reduced-density amorphous InGaZnO4 (ρ = 5.53 g cm⁻³), Ga atom (bonded to 4 O; 3.55 Å from the defect) at interstitial H (charge -1; as H on metal; nearest metals In at 1.8 Å, In at 2.1 Å, Zn at 2.9 Å, In at 3.4 Å and In at 3.5 Å) by LAK on r²SCAN geometries (remark: such values missed their lab check; a learned potential made the glass; usually not the lowest form at this charge) → quadrupole coupling C_Q of ⁷¹Ga -8.9 MHz